Relaxed structures from a DFT study of Se on P's site at the In core of the 90° Shockley partial in InP (F-43m)

They can include metastable forms and reference structures, such as a clean host or a free molecule. Learned potentials proposed many of the starting structures, and made any amorphous part.

The defect in the dipole's cell (In288P287Se, charge -1), relaxed in r2SCAN:
576
Lattice="20.4103 -20.5032 0.021 22.9027 20.5032 -0.0398 0 0 16.707" pbc="T T T"
P 21.217 -17.518 0.018
In 23.606 -16.65 0.019
P 16.277 -14.094 0.018
P 23.507 -14.093 0.009
In 18.693 -13.241 0.015
P 11.416 -10.667 0.028
P 18.673 -10.677 0.009
In 21.086 -9.823 0.005
P 21.136 -7.263 0.003
In 8.951 -6.383 0.021
In 16.338 -6.403 0.001
In 23.546 -6.396 -0.002
In 30.701 -6.43 0.011
P 30.769 -3.876 -0.007
P 37.685 -3.92 -0.004
P 8.855 -3.811 0.021
In 3.965 -2.977 0.017
In 18.94 -2.986 -0.003
P 19.363 -0.452 -0.008
In 1.121 0.431 0.022
In 8.039 0.503 0.038
P 36.874 2.935 0.002
P 22.072 2.993 -0.013
In 39.282 3.845 -0.015
In 17.379 3.901 -0.006
In 24.494 3.866 -0.017
P 17.439 6.442 0
P 24.6 6.423 -0.009
P 31.881 6.361 0.034
In 34.304 7.245 -0.001
In 19.832 7.285 -0.008
In 27.024 7.266 -0.003
P 12.649 9.794 -0.021
P 19.84 9.834 -0.001
P 27.054 9.831 -0.006
In 15.044 10.634 0.022
In 22.237 10.694 -0.011
In 29.474 10.684 0.008
P 22.184 13.25 -0.013
P 29.439 13.253 -0.011
In 17.387 14.04 -0.008
In 24.587 14.105 -0.017
P 24.461 16.661 -0.028
In 19.63 17.499 -0.024
P 3.552 -0.437 0.083
In 31.877 3.773 0.095
P 15.004 13.176 0.07
In 33.167 -3.057 0.239
In 14.578 0.596 0.174
P 33.916 -0.617 0.849
In 12.145 0.62 1.541
P 35.994 -0.602 1.796
In 12.678 -6.329 2.046
P 12.777 -3.739 1.97
P 30.028 -0.491 1.986
In 25.384 0.445 1.989
P 11.409 3.036 2.023
In 9.066 7.289 2.031
P 17.619 -17.51 2.106
In 20.024 -16.649 2.107
P 19.909 -14.093 2.101
P 27.079 -14.039 2.072
In 15.024 -13.273 2.107
In 22.312 -13.238 2.097
P 15.036 -10.689 2.1
P 22.284 -10.682 2.091
P 29.451 -10.677 2.073
In 31.862 -9.89 2.082
In 10.213 -9.77 2.12
In 17.461 -9.829 2.1
In 24.681 -9.814 2.09
P 31.848 -7.358 2.081
P 17.518 -7.259 2.103
P 24.719 -7.262 2.085
P 10.231 -7.177 2.111
In 19.945 -6.405 2.094
In 27.121 -6.416 2.08
P 27.223 -3.862 2.069
P 5.231 -3.811 2.114
P 20.099 -3.845 2.098
In 36.517 -3.105 2.102
In 22.525 -2.966 2.078
In 29.622 -3.028 2.076
In 15.307 -2.928 2.063
P 15.902 -0.435 2.118
P 22.938 -0.426 2.059
In 18.282 0.43 2.105
In 40.848 0.442 2.063
P 4.388 2.984 2.081
P 18.506 2.985 2.081
P 25.708 2.993 2.059
In 35.543 3.706 2.093
In 28.17 3.819 2.064
In 6.736 3.926 2.056
In 13.781 3.948 2.051
In 20.903 3.859 2.08
P 35.506 6.315 2.075
P 21.004 6.414 2.082
P 28.243 6.392 2.078
P 13.837 6.476 2.079
In 30.679 7.238 2.126
In 16.246 7.266 2.089
In 23.408 7.282 2.082
P 16.244 9.807 2.106
P 23.437 9.841 2.081
P 30.703 9.825 2.096
In 18.634 10.669 2.088
In 25.848 10.699 2.082
P 18.582 13.218 2.089
P 25.813 13.262 2.075
In 20.968 14.089 2.076
In 28.228 14.128 2.084
P 20.838 16.642 2.062
In 23.222 17.511 2.057
P 22.851 20.058 2.058
In 34.229 -6.521 2.204
In 7.65 -2.915 2.155
In 4.782 0.439 2.152
P 33.034 2.875 2.23
P 7.254 -0.37 2.266
P 34.167 -3.993 2.358
In 32.36 0.387 2.613
P 12.327 -0.439 3.896
In 28.833 0.423 4.031
In 37.12 0.414 4.002
P 30.641 -4.065 4.147
In 11.629 -2.901 4.112
P 26.439 -0.437 4.128
P 39.603 -0.44 4.098
P 14.92 2.974 4.12
P 7.871 3.116 4.15
In 39.279 3.834 4.148
In 10.259 3.95 4.131
P 10.258 6.486 4.121
P 24.44 16.649 4.149
In 19.642 17.527 4.145
P 21.224 -17.518 4.193
In 23.618 -16.655 4.195
P 16.275 -14.105 4.189
P 23.504 -14.102 4.185
In 18.691 -13.248 4.187
In 25.894 -13.238 4.18
P 11.419 -10.68 4.2
P 18.676 -10.686 4.183
P 25.853 -10.69 4.176
In 28.252 -9.866 4.167
In 13.833 -9.78 4.181
In 21.088 -9.83 4.179
P 21.139 -7.271 4.176
P 28.25 -7.328 4.168
P 13.865 -7.191 4.166
In 30.664 -6.582 4.174
In 16.314 -6.37 4.187
In 23.544 -6.398 4.17
In 9.026 -6.244 4.203
P 37.703 -3.896 4.201
P 16.435 -3.804 4.198
P 23.685 -3.844 4.165
P 9.062 -3.633 4.21
In 3.937 -2.99 4.193
In 18.904 -2.967 4.181
In 26.093 -2.982 4.156
P 3.542 -0.446 4.186
P 19.355 -0.434 4.233
In 1.131 0.434 4.165
In 14.729 0.404 4.208
In 21.787 0.44 4.174
P 29.358 2.947 4.175
P 22.086 2.99 4.162
P 36.853 2.966 4.167
In 17.314 3.835 4.161
In 24.509 3.856 4.151
P 17.408 6.391 4.176
P 24.616 6.42 4.161
P 31.876 6.353 4.235
In 34.307 7.229 4.167
In 12.655 7.297 4.168
In 19.805 7.255 4.169
In 27.038 7.279 4.162
P 12.643 9.831 4.168
P 19.826 9.809 4.172
P 27.079 9.851 4.164
In 15.053 10.623 4.202
In 22.222 10.68 4.169
In 29.501 10.73 4.176
P 15.025 13.156 4.247
P 22.173 13.237 4.165
P 29.507 13.315 4.164
In 17.389 14.057 4.182
In 24.573 14.094 4.161
In 31.86 3.765 4.315
In 32.936 -3.11 4.437
In 8.368 0.606 4.4
P 32.248 -0.635 5.079
In 10.846 0.598 5.671
P 30.173 -0.636 5.941
In 29.585 -3.125 6.223
P 36.132 -0.485 6.153
In 40.836 0.43 6.178
In 25.354 0.46 6.243
P 11.436 3.043 6.186
P 25.691 3.005 6.249
In 20.893 3.844 6.246
In 13.826 3.868 6.225
In 28.137 3.853 6.238
P 13.837 6.42 6.237
In 9.065 7.284 6.223
In 23.406 7.268 6.248
P 25.801 13.242 6.246
In 28.213 14.103 6.246
P 20.838 16.652 6.237
In 23.224 17.523 6.238
P 22.871 20.072 6.217
P 17.601 -17.518 6.28
In 20.011 -16.661 6.28
P 19.9 -14.102 6.278
P 27.081 -14.059 6.278
In 15.065 -13.232 6.278
In 22.304 -13.247 6.274
P 15.052 -10.66 6.265
P 22.276 -10.689 6.27
P 29.451 -10.677 6.258
In 31.856 -9.869 6.282
In 10.215 -9.772 6.287
In 17.476 -9.818 6.269
In 24.673 -9.822 6.26
P 17.53 -7.256 6.261
P 24.705 -7.272 6.261
P 31.845 -7.335 6.287
P 10.23 -7.18 6.285
In 34.238 -6.515 6.349
In 19.954 -6.405 6.263
In 27.11 -6.446 6.259
In 12.669 -6.308 6.274
P 27.188 -3.896 6.255
P 5.2 -3.845 6.271
P 20.105 -3.849 6.257
P 12.743 -3.721 6.282
In 22.529 -2.973 6.256
In 36.499 -3.026 6.271
In 7.606 -2.919 6.275
In 15.25 -2.916 6.306
P 6.99 -0.43 6.314
P 22.944 -0.436 6.258
In 4.62 0.43 6.308
In 18.128 0.435 6.309
P 4.378 2.987 6.267
P 18.484 2.98 6.253
In 35.63 3.835 6.284
In 6.747 3.897 6.266
P 21 6.404 6.255
P 28.233 6.417 6.258
P 35.552 6.402 6.26
In 16.234 7.253 6.266
In 30.668 7.263 6.302
P 16.242 9.797 6.288
P 23.433 9.828 6.254
P 30.699 9.841 6.271
In 18.634 10.657 6.261
In 25.844 10.681 6.252
P 18.589 13.206 6.261
In 20.969 14.097 6.252
P 34.183 -3.981 6.447
P 15.668 -0.38 6.423
P 33.212 2.936 6.408
In 33.806 0.439 6.802
P 10.566 -0.44 8.034
In 29.121 0.429 8.166
In 37.342 0.389 8.213
In 25.887 -13.193 8.347
P 25.87 -10.647 8.349
In 28.275 -9.815 8.342
P 28.299 -7.267 8.349
P 13.895 -7.234 8.334
P 30.769 -3.876 8.346
P 37.685 -3.919 8.35
P 16.485 -3.844 8.349
P 23.691 -3.837 8.347
In 26.1 -2.957 8.337
In 11.267 -2.909 8.267
P 19.366 -0.453 8.344
P 26.625 -0.432 8.259
P 39.746 -0.449 8.304
In 21.77 0.444 8.328
P 7.932 2.989 8.327
P 22.072 2.992 8.339
P 29.392 2.975 8.303
P 15.006 3.113 8.335
In 39.281 3.844 8.339
In 10.292 3.901 8.284
In 17.383 3.908 8.347
In 24.494 3.865 8.336
P 10.256 6.445 8.302
P 24.6 6.421 8.344
In 12.657 7.258 8.323
In 19.836 7.288 8.345
P 12.649 9.795 8.333
P 27.052 9.827 8.347
In 22.237 10.695 8.343
P 22.182 13.25 8.34
P 29.437 13.248 8.342
In 17.387 14.041 8.345
In 24.585 14.103 8.336
P 24.457 16.659 8.325
In 19.63 17.5 8.329
P 21.215 -17.519 8.371
In 23.604 -16.652 8.369
P 16.277 -14.095 8.371
P 23.507 -14.094 8.362
In 18.693 -13.241 8.368
P 11.415 -10.668 8.381
P 18.673 -10.678 8.363
In 13.84 -9.807 8.359
In 21.086 -9.823 8.359
P 21.136 -7.263 8.357
In 8.947 -6.371 8.374
In 16.334 -6.399 8.354
In 23.545 -6.395 8.352
In 30.7 -6.431 8.364
P 8.85 -3.813 8.372
In 3.96 -2.981 8.367
In 18.932 -2.986 8.351
P 3.538 -0.443 8.428
In 1.115 0.43 8.373
In 8.181 0.416 8.385
P 36.873 2.934 8.356
In 31.877 3.773 8.449
P 17.443 6.447 8.353
P 31.881 6.36 8.388
In 34.304 7.246 8.352
In 27.024 7.264 8.35
P 19.841 9.837 8.352
In 15.044 10.635 8.375
In 29.471 10.683 8.361
P 15.004 13.177 8.424
In 14.559 0.602 8.546
In 33.166 -3.056 8.592
P 33.915 -0.618 9.202
In 12.067 0.598 9.795
P 35.994 -0.601 10.153
P 12.754 -3.724 10.284
P 30.028 -0.491 10.34
In 25.384 0.445 10.343
P 27.08 -14.049 10.42
In 22.311 -13.238 10.448
P 22.284 -10.682 10.444
P 29.45 -10.673 10.427
In 31.862 -9.889 10.435
In 24.681 -9.813 10.44
P 31.848 -7.357 10.435
P 24.719 -7.261 10.437
In 19.944 -6.405 10.447
In 27.121 -6.416 10.433
In 12.671 -6.305 10.385
P 27.224 -3.862 10.423
P 20.098 -3.845 10.45
In 22.524 -2.965 10.431
In 29.622 -3.028 10.429
In 15.281 -2.929 10.412
P 22.939 -0.426 10.413
In 40.847 0.441 10.418
P 4.386 2.984 10.431
P 11.424 3.034 10.375
P 18.51 2.984 10.433
P 25.708 2.993 10.412
In 35.543 3.706 10.447
In 28.17 3.819 10.418
In 6.742 3.911 10.378
In 13.785 3.948 10.396
In 20.905 3.858 10.433
P 35.506 6.314 10.428
P 21.006 6.414 10.435
P 28.243 6.391 10.432
P 13.842 6.478 10.431
In 9.062 7.293 10.378
In 16.249 7.269 10.441
In 23.409 7.281 10.435
P 23.436 9.84 10.434
P 30.703 9.824 10.449
In 18.635 10.671 10.441
In 25.847 10.697 10.435
P 18.582 13.22 10.442
P 25.81 13.259 10.429
In 20.968 14.09 10.43
In 28.224 14.123 10.434
P 20.837 16.642 10.417
In 23.221 17.511 10.411
P 22.849 20.058 10.412
P 17.618 -17.511 10.459
In 20.022 -16.65 10.459
P 19.909 -14.094 10.454
In 15.024 -13.274 10.46
P 15.036 -10.69 10.452
In 10.212 -9.767 10.473
In 17.461 -9.828 10.453
P 17.518 -7.259 10.455
P 10.23 -7.176 10.459
P 5.22 -3.818 10.467
In 36.518 -3.103 10.456
In 7.639 -2.922 10.493
P 15.911 -0.443 10.465
In 4.769 0.439 10.486
In 18.285 0.429 10.457
In 30.678 7.238 10.48
P 16.245 9.811 10.46
In 34.23 -6.52 10.557
P 7.22 -0.382 10.593
P 33.034 2.875 10.584
P 34.168 -3.992 10.711
In 32.36 0.386 10.966
P 12.352 -0.445 12.178
In 11.628 -2.898 12.434
In 28.833 0.423 12.386
In 37.123 0.414 12.355
P 21.222 -17.518 12.546
In 23.614 -16.654 12.541
P 16.275 -14.105 12.543
P 23.503 -14.101 12.537
In 18.691 -13.248 12.54
In 25.892 -13.236 12.522
P 18.676 -10.686 12.536
P 25.852 -10.689 12.526
In 28.251 -9.864 12.52
In 13.832 -9.779 12.53
In 21.088 -9.83 12.532
P 21.14 -7.271 12.529
P 28.25 -7.327 12.522
P 13.864 -7.189 12.503
In 30.664 -6.581 12.528
In 16.314 -6.371 12.538
In 23.544 -6.398 12.523
In 9.027 -6.247 12.549
P 30.642 -4.064 12.501
P 16.434 -3.805 12.541
P 23.685 -3.844 12.517
In 3.936 -2.99 12.544
In 18.903 -2.966 12.531
In 26.093 -2.981 12.509
P 3.54 -0.446 12.534
P 26.439 -0.436 12.482
P 39.606 -0.44 12.454
In 1.129 0.433 12.521
In 14.736 0.413 12.538
In 21.789 0.44 12.529
P 29.358 2.947 12.529
P 14.928 2.979 12.467
P 22.086 2.99 12.517
P 36.853 2.966 12.521
P 7.868 3.137 12.496
In 17.32 3.838 12.511
In 39.28 3.834 12.502
In 24.509 3.857 12.505
In 10.264 3.969 12.462
P 17.41 6.393 12.528
P 24.616 6.421 12.516
P 10.258 6.499 12.472
In 34.307 7.229 12.521
In 12.66 7.3 12.517
In 19.806 7.256 12.522
In 27.038 7.279 12.516
P 12.644 9.833 12.521
P 19.827 9.81 12.526
P 27.079 9.851 12.518
In 22.223 10.681 12.523
In 29.501 10.73 12.529
P 22.173 13.237 12.519
P 29.507 13.316 12.516
In 17.39 14.058 12.536
In 24.573 14.094 12.514
P 24.439 16.649 12.504
In 19.643 17.528 12.5
P 11.419 -10.68 12.552
P 37.704 -3.896 12.555
P 9.062 -3.633 12.552
P 19.357 -0.434 12.586
P 31.876 6.353 12.589
In 15.054 10.625 12.555
P 15.025 13.157 12.6
In 8.274 0.618 12.71
In 31.86 3.765 12.668
In 32.937 -3.11 12.79
P 32.249 -0.635 13.432
In 10.81 0.675 13.808
P 30.174 -0.636 14.295
P 36.134 -0.485 14.506
In 40.839 0.431 14.534
P 11.437 3.043 14.529
P 17.602 -17.517 14.634
In 20.012 -16.661 14.634
P 19.9 -14.102 14.632
P 27.076 -14.041 14.628
In 15.066 -13.231 14.631
In 22.304 -13.247 14.627
P 15.052 -10.659 14.616
P 22.276 -10.689 14.624
P 29.451 -10.675 14.612
In 31.857 -9.867 14.635
In 10.216 -9.775 14.639
In 17.477 -9.818 14.622
In 24.673 -9.823 14.613
P 17.53 -7.257 14.613
P 24.705 -7.272 14.614
P 31.846 -7.334 14.64
P 10.232 -7.18 14.635
In 19.954 -6.405 14.616
In 27.11 -6.446 14.613
In 12.677 -6.326 14.615
P 27.189 -3.896 14.609
P 5.206 -3.841 14.625
P 20.106 -3.849 14.607
P 12.758 -3.728 14.605
In 29.585 -3.124 14.577
In 22.53 -2.974 14.608
In 36.5 -3.026 14.624
In 7.616 -2.934 14.614
P 22.944 -0.436 14.613
In 25.354 0.46 14.598
P 4.372 2.99 14.618
P 18.483 2.98 14.607
P 25.691 3.005 14.604
In 20.894 3.845 14.601
In 35.631 3.835 14.638
In 6.728 3.922 14.601
In 13.833 3.867 14.567
In 28.137 3.854 14.592
P 13.836 6.417 14.589
P 20.999 6.404 14.608
P 28.233 6.418 14.612
P 35.552 6.403 14.614
In 9.065 7.288 14.576
In 16.234 7.251 14.618
In 23.406 7.269 14.602
P 16.242 9.796 14.641
P 23.434 9.829 14.607
P 30.699 9.843 14.624
In 18.634 10.657 14.615
In 25.846 10.683 14.605
P 18.59 13.205 14.615
P 25.803 13.245 14.6
In 20.969 14.097 14.606
In 28.215 14.105 14.596
P 20.839 16.652 14.592
In 23.224 17.523 14.593
P 22.874 20.073 14.575
In 34.238 -6.515 14.703
In 15.269 -2.919 14.655
P 6.987 -0.437 14.664
In 4.605 0.433 14.656
In 18.132 0.437 14.661
In 30.668 7.263 14.655
P 34.184 -3.981 14.8
P 15.666 -0.381 14.76
P 33.213 2.936 14.762
In 33.809 0.44 15.155
Se 10.549 -0.463 16.358
In 29.121 0.429 16.52
In 11.316 -3.09 16.637
P 26.625 -0.432 16.613
In 37.343 0.39 16.565
In 10.3 3.901 16.63
In 25.884 -13.188 16.704
P 25.869 -10.644 16.704
In 13.842 -9.809 16.712
In 28.275 -9.815 16.698
P 28.299 -7.266 16.703
P 13.896 -7.234 16.687
P 16.492 -3.846 16.701
P 23.691 -3.838 16.7
In 26.1 -2.957 16.69
P 39.746 -0.449 16.658
In 21.769 0.444 16.683
P 7.918 3.047 16.678
P 29.393 2.975 16.657
P 14.994 3.11 16.689
P 10.256 6.442 16.655
In 12.659 7.257 16.676
